{"compound": "low-density a-InGaZnO₄ (ρ = 5.24 g/cm³)", "system": "O atom (bonded to 1 In, 1 Ga and 1 Zn; 2.79 Å from the defect) at interstitial H (charge -1; as H on metal; nearest metals In at 1.8 Å, In at 2.9 Å, Zn at 3.3 Å, In at 3.4 Å and Zn at 3.5 Å)", "method": "HSE06 on r2SCAN geometries", "remark": "such values missed their lab check; a learned potential made the glass; usually not the lowest form at this charge", "quadrupole coupling C_Q of ¹⁷O [MHz]": 6.34}